Q: What does rev-vdW-DF2 give for H(ads) on tetragonal WSi$_{2}$(112) with Si termination and 9.6 N(ads) per nm² already present (A = 1.24 nm²) (remark: the surface itself rearranges; the layer has a lower arrangement that the search missed; may include a further rebuilding of the surface)?
A: The minimum bond length from adsorbed-species hydrogen to surface silicon is 1.48 angstrom.

Q: What does binary-encounter-Bethe (BEB) theory on G0W0 levels//ωB97X-D3(BJ) give for gaseous IrBr (name: iridium monobromide) (remark: not checked against measurements)?
A: The total electron ionization cross section at 70 eV is 12.0 Å², the total electron ionization cross section at 100 eV is 11.3 Å², the total electron ionization cross section at 200 eV is 8.74 Å², the total electron ionization cross section at 500 eV is 5.04 Å² and the total electron ionization cross section at 1000 eV is 3.03 Å².

Q: What does PBEsol on rescaled r2SCAN geometries give for the Co-F complex formed by replacing two Cu atoms with one Co and one F in Cu (copper) (space group Fm$\bar{3}$m) (108-site supercell, 4.05 Å apart on lattice sites 3.57 Å apart, no shared host neighbours) (remark: the same calculation in r2SCAN missed its lab check on indium's pairs in Cu and Ag)?
A: The E$_{b}$ (positive if bound) is -0.014 eV.

Q: What does r2SCAN+rVV10 give for the tetragonal P42/nmc phase of HfO$_{2}$ in which lanthanum replaces 6.25% of the cations, filling consecutive cation planes normal to the polar phase's b axis one at a time, and 1.56% of the oxygen atoms are removed for charge balance (Hf$_{30}$La$_{2}$O$_{63}$ cell at its equilibrium lattice parameters) (remark: the tetragonal cell is distorted, and is tetragonal only on average)?
A: The average Bader charge of La is 2.16 e, the average Bader charge of Hf is 2.73 e and the average Bader charge of O is -1.37 e.

Q: What does ωB97M-V/SMD//B3LYP-D4 give for the reaction in water of the HF$_{2}$⁻ anion with the silicon nitride model compound Si(OH)$_{3}$-NH$_{2}$ to break the Si–N bond (no further explicit waters, etchant at 1 mol/L, associative path) (remark: this method missed its lab check; with so few waters the barrier may be far off; ωB97M-V's Si-N barriers are far below those from measured etch rates)?
A: The ΔG‡(25 °C, largest rise from reactants or any earlier minimum) is 48.3 kJ mol⁻¹, the log10(k$_{Eyring}$/s⁻¹) per bond at 25 °C with 1 mol/L etchant is 4.3 and the log_10 of the second-order transition-state theory rate constant per bond in M⁻¹ s⁻¹ (25 °C, dilute limit) is 4.9.

Task: estimate the HSE06 ΔSCF on r2SCAN+rVV10 geometries result for an N atom (in C16H41N4Ta; bonded to C and Ta) of reacted Ta(NtBu)(NEt2)3 (turned into C16H41N4Ta (with H2 from the slab, on O)) on OH-terminated amorphous Al$_{2}$O$_{3}$ (7.2 OH nm⁻²) (surface coverage 0.45 nm⁻²) (remark: not checked against measurements; one small patch, and a learned potential made the glass; the surface is metastable, as it has a lower form; other products may be lower).
Answer: core-level N 1s binding-energy shift (relative to N bonded to C and Ta in gaseous Ta(NtBu)(NEt2)3) 0.03 eV

Task: estimate the RPBE//r2SCAN+rVV10 result for the etch step (*O)2Si(CH3)2 + HF(g) + NH3(g) → (*O)SiF(CH3)2 + *OH + NH3(g) (HF breaking the Si-O back bond, with NH3 as the proton's relay) on amorphous SiO$_{2}$ with 4.1 × 10¹⁴ Si-CH$_{3}$ groups/cm² (Si site with initial bond lengths Si-O 1.64, 1.65 Å and Si-C 1.84, 1.85 Å, breaking the 1.64 Å bond, 1.45 nm² cell) (remark: not checked against measurements; a better way to the gas may need less; may include the release of crowding strain; one patch of a glass that a learned potential made; one site of one small amorphous model).
Answer: desorption energy of the gas-phase product 0.16 eV

Task: estimate the PBEsol on rescaled r2SCAN geometries result for F at an interstitial site in Mo$_{2}$C (dimolybdenum carbide) (space group Pbcn) (F at its most stable position, relative to F$_{2}$ gas) (remark: not checked against measurements).
Answer: solution energy without ZPE correction 0.83 eV and impurity solution energy after r2SCAN zero-point correction 0.86 eV